compound; symmetry; case; method; Néel temperature in the mean-field approximation from a fit to HSE06 energies of magnetic configurations [K]; Curie–Weiss temperature ΘCW from a spin-model fit to HSE06 energies of magnetic orders [K]; HSE06 spin-wave bandwidth from exchange constants fitted to magnetic orderings [meV]; magnon speed from a fit to HSE06 energies of magnetic configurations [km s⁻¹]; expt.
Mn2F5; C2/m; transition: Néel; HSE06 fit to orders; 280; 171; 63; 6.2; Mn2F5 (phase not stated): Curie-Weiss temperature -45 K (magnetic susceptibility)